Calculations on AgYCaSe$_3$ (space group P2$_1$/m) with DFT-r2SCAN yield a mean Bader charge (Ag) of 0.11 e, a mean Bader charge (Ca) of 1.54 e, a mean Bader charge (Y) of 1.96 e and a mean Bader charge (Se) of -1.20 e.
With DFT-r2SCAN, we obtain for Ga$_5$ZnCo$_2$ (space group P4$_2$/m) (remark: metallic, and in good metals electrons carry most of the heat) a bulk over shear modulus of 1.58, a longitudinal sound speed of 5.36 km/s, a transverse sound speed of 3.14 km/s, a mean sound speed of 3.48 km/s, a Debye temperature of 418 K and a minimum lattice thermal conductivity of 1.1 W/(m K).